| Formula | Symmetry | Method | Permittivity at 633 nm (ε1) | Permittivity at 633 nm (ε2) |
|---|---|---|---|---|
| PdCuSn | No. 107 | r²SCAN | -10 | 9.6 |